Computed values

| compound | system | theory | remark | result |
|---|---|---|---|---|
| the reaction SiH3OH* → SiH3* + OH* on Si-terminated Mo5Si3(110) | - | RPBE//rev-vdW-DF2 | - | intrinsic activation energy of the surface step, from the adsorbed reactant 1.38 eV; ETS relative to the gas-phase reactant 0.70 eV |
| surface reaction Ir(C2H4)2_ads → Ir(C2H4)_ads + C2H4_ads over Ir(111) | - | optB88-vdW//rev-vdW-DF2 | the same calculation in rev-vdW-DF2 missed its lab check | intrinsic activation energy of the surface step, from the adsorbed reactant 0.27 eV |
| loss of one H atom from adsorbed CH3C(CH3)N to the surface, forming CH3C(CH2)N* and H*, on Si-terminated CoSi2(111) | - | RPBE//rev-vdW-DF2 | - | intrinsic activation energy of the surface step, from the adsorbed reactant 1.67 eV |
| dissociation of adsorbed SiH2Cl into adsorbed SiHCl and adsorbed H on the Si-terminated (021) surface of C49-TiSi2 (indexed with a < c < b) | - | optB88-vdW//rev-vdW-DF2 | the same calculation in rev-vdW-DF2 missed its lab check; the barrier may be too low, as DFT didn't follow the whole path | intrinsic activation energy of the surface step, from the adsorbed reactant 0.55 eV |
| reaction chain-C6* → CCCCC* + C* on Si-terminated PtSi(011) (axes b < a < c) | chain-C6: a chain of bare carbon atoms | RPBE//rev-vdW-DF2 | - | intrinsic activation energy of the surface step, from the adsorbed reactant 2.81 eV |
| dissociation of adsorbed cyclo[C(CHCH3)CHCHCHCH] into cyclo[C(CHCH2)CHCHCHCH]* and H* on Al/Ir-terminated IrAl(110) | - | RPBE//rev-vdW-DF2 | - | intrinsic activation energy of the surface step, from the adsorbed reactant 0.81 eV; ETS relative to the gas-phase reactant -0.06 eV |
| reaction Co(CO)2* → Co(CO)* + CO* on Co/Si-terminated CoSi(100) precovered with 8.5 SiCl per nm² | 1.17 nm² surface supercell | optB88-vdW//rev-vdW-DF2 | the same calculation in rev-vdW-DF2 missed its lab check on clean surfaces' barriers; the layer rearranges into a higher form than its reference, and a lower one may exist; the search may have missed a lower arrangement of the layer; only an estimate, as no saddle converged | intrinsic activation energy of the surface step, from the adsorbed reactant 0.11 eV; reverse activation barrier from the separately adsorbed products 1.15 eV |
| reaction Ru(PhEt)(chd)* → Ru(cyclo[C(CHCH3)CHCHCHCHCH])(chd)* + H* on Ru(0001) | PhEt: ethylbenzene, chd: 1,3-cyclohexadiene | rev-vdW-DF2 | this method missed its lab check | intrinsic activation energy of the surface step, from the adsorbed reactant 0.29 eV; ETS relative to the gas-phase reactant -1.66 eV |
| surface reaction CH2C(O)CHC(C)O_ads → CC(O)CHCO_ads + CH2_ads over Co(0001) | - | rev-vdW-DF2 | this method missed its lab check | intrinsic activation energy of the surface step, from the adsorbed reactant 0.98 eV |
| surface reaction CHCCCHO_ads → CCCHO_ads + CH_ads over Mo(110) | - | RPBE//rev-vdW-DF2 | - | intrinsic activation energy of the surface step, from the adsorbed reactant 0.72 eV |
| reaction Al(N(CH3)2)(Me-amd)* → Al(Me-amd)* + N(CH3)2* on Al-terminated RuAl(100) | Me-amd: N,N'-dimethylacetamidinate | r2SCAN+rVV10//rev-vdW-DF2 | the same calculation in rev-vdW-DF2 missed its lab check | intrinsic activation energy of the surface step, from the adsorbed reactant 1.12 eV |
| reaction TaCp2* → Ta(Cp)* + (Cp)* on Si-terminated TaSi2(10-12) | - | r2SCAN+rVV10//rev-vdW-DF2 | the same calculation in rev-vdW-DF2 missed its lab check; the surface itself rearranges; the barrier may be far too high, as the path may not begin at the reactant's lowest pose | intrinsic activation energy of the surface step, from the adsorbed reactant 0.21 eV |
| the reaction cyclo[C(CH2CH3)(SiCl3)CHCHCHCH]* → cyclo[C(CH2CH3)(SiCl2)CHCHCHCH]* + Cl* on Ni-terminated δ-Ni2Si(100) (axes b < a < c) | - | RPBE//rev-vdW-DF2 | - | intrinsic activation energy of the surface step, from the adsorbed reactant 1.03 eV; ETS relative to the gas-phase reactant 0.64 eV |
| SiHN(C(CH3)(NCH3))(CH3)* → Me-amd* + SiH* on the Si-terminated NiSi2(111) surface | Me-amd: N,N'-dimethylacetamidinate | optB88-vdW//rev-vdW-DF2 | the same calculation in rev-vdW-DF2 missed its lab check; the barrier may be too low, as DFT didn't follow the whole path | intrinsic activation energy of the surface step, from the adsorbed reactant 0.67 eV |
| reaction star-C4* → CCC* + C* on Ni/Si-terminated NiSi(111) | star-C4: three bare carbon atoms around a fourth | rev-vdW-DF2 | this method missed its lab check; the surface itself rearranges | intrinsic activation energy of the surface step, from the adsorbed reactant 1.32 eV |
| WO2I* → WOI* + O* on the Si-terminated tetragonal WSi2(112) surface | - | RPBE//rev-vdW-DF2 | the saddle has no imaginary mode on a rigid slab | intrinsic activation energy of the surface step, from the adsorbed reactant 1.29 eV |
| SiH3N(CH3)2* -> SiH2N(CH3)2* + H* on IrSi(011) with Si termination, in the b < a < c setting | - | r2SCAN+rVV10//rev-vdW-DF2 | the same calculation in rev-vdW-DF2 missed its lab check; a pose with a barely broken bond is lower; it probably has a faster way to split; the saddle is mainly another motion than the bond's breaking | intrinsic activation energy of the surface step, from the adsorbed reactant 0.07 eV |
| the reaction CH3CHO* → CH3CO* + H* on Cu(111) | - | RPBE//rev-vdW-DF2 | the reactant is unbound in this method, so this means little | intrinsic activation energy of the surface step, from the adsorbed reactant 1.12 eV |
| HCOOH* → COOH* + H* on Rh(111) | - | rev-vdW-DF2 | this method missed its lab check; the saddle is mainly another motion than the bond's breaking | intrinsic activation energy of the surface step, from the adsorbed reactant 0.46 eV; ETS relative to the gas-phase reactant -0.28 eV |
| dissociation of Ta(NH)Cl2* into Ta(NH)Cl* and Cl* on N-terminated ε-TaN(10-11) | - | rev-vdW-DF2 | this method missed its lab check; the barrier may be far too high, as the path may not begin at the reactant's lowest pose | intrinsic activation energy of the surface step, from the adsorbed reactant 0.62 eV |
| the reaction C2H4* → CH2CH* + H* on Al/Ni-terminated NiAl(110) precovered with 6.4 Al(CH3) per nm² | 0.94 nm² cell | rev-vdW-DF2 | this method missed its lab check on clean surfaces' barriers; the layer rearranges into a higher form than its reference, and a lower one may exist; only an estimate, as no saddle converged | intrinsic activation energy of the surface step, from the adsorbed reactant 1.46 eV; reverse activation barrier from the separately adsorbed products 0.75 eV; ETS relative to the gas-phase reactant 1.32 eV |
| AlH3Br* → AlH3* + Br* on W(110) | - | r2SCAN+rVV10//rev-vdW-DF2 | the same calculation in rev-vdW-DF2 missed its lab check | intrinsic activation energy of the surface step, from the adsorbed reactant 0.58 eV |
| reaction C2H4* → CH2CH* + H* on Si-terminated ZrSi2(021) (axes c < a < b) | - | optB88-vdW//rev-vdW-DF2 | the same calculation in rev-vdW-DF2 missed its lab check; the barrier may be too low, as DFT didn't follow the whole path | intrinsic activation energy of the surface step, from the adsorbed reactant 0.92 eV; ETS relative to the gas-phase reactant -0.25 eV |
| CH3CH2CH2CH3* → CH3CH2CH2CH2* + H* on Pt(111) | - | optB88-vdW//rev-vdW-DF2 | the same calculation in rev-vdW-DF2 missed its lab check | intrinsic activation energy of the surface step, from the adsorbed reactant 0.79 eV; ETS relative to the gas-phase reactant 0.13 eV |
| CH2CC* → CHCC* + H* on the Si-terminated tetragonal MoSi2(112) surface | - | r2SCAN+rVV10//rev-vdW-DF2 | the same calculation in rev-vdW-DF2 missed its lab check | intrinsic activation energy of the surface step, from the adsorbed reactant 0.96 eV |
| surface dissociation step AlH2* + * → AlH* + H* on Al/Sc-terminated Al3Sc(111) | - | RPBE//rev-vdW-DF2 | - | intrinsic activation energy of the surface step, from the adsorbed reactant 0.42 eV |
| reaction Ti(CH3C(CH2)CH3)CpCl2* → TiCpCl2* + CH3C(CH2)CH3* on Al-terminated Al3Ti(110) | - | optB88-vdW//rev-vdW-DF2 | the same calculation in rev-vdW-DF2 missed its lab check; the barrier may be far too high, as the path may not begin at the reactant's lowest pose | intrinsic activation energy of the surface step, from the adsorbed reactant 0.37 eV |
| NO_ads → N_ads + O_ads on RhAl(110), Al/Rh-terminated | - | rev-vdW-DF2 | this method missed its lab check | intrinsic activation energy of the surface step, from the adsorbed reactant 0.46 eV |
| the reaction Al(CH3)Cl2* → AlCl2* + CH3* on Al-terminated γ-TiAl(110) | - | RPBE//rev-vdW-DF2 | - | intrinsic activation energy of the surface step, from the adsorbed reactant 0.41 eV; ETS relative to the gas-phase reactant -0.55 eV |
| the reaction Al(N(CH3)2)2Cl* → Al(N(CH3)2)Cl* + N(CH3)2* on Al-terminated Al3Ta(110) | - | rev-vdW-DF2 | this method missed its lab check | intrinsic activation energy of the surface step, from the adsorbed reactant 0.97 eV; ETS relative to the gas-phase reactant -2.14 eV |
| reaction Al(hfac)(CH3)2* → Al(CH3)2* + hfac* on Al-terminated θ-CuAl2(001) | hfac: hexafluoroacetylacetonate | optB88-vdW//rev-vdW-DF2 | the same calculation in rev-vdW-DF2 missed its lab check | intrinsic activation energy of the surface step, from the adsorbed reactant 0.82 eV; ETS relative to the gas-phase reactant -1.93 eV |
| the reaction Hf(NH)I2* → HfNI2* + H* on Hf/N-terminated HfN(100) | - | r2SCAN+rVV10//rev-vdW-DF2 | the same calculation in rev-vdW-DF2 missed its lab check; the program warned about an electronic state; the barrier may be too low, as DFT didn't follow the whole path | intrinsic activation energy of the surface step, from the adsorbed reactant 1.00 eV |